{"compound": "Ge₂BiSbTe₅", "space_group": "Cm", "method": "PBE+SOC", "remark": "doubtful: it includes the strain energy of another functional's geometry", "energy of mixing from Ge2Bi2Te5 and Ge2Sb2Te5 in the Cm structure [meV/atom]": 1.017}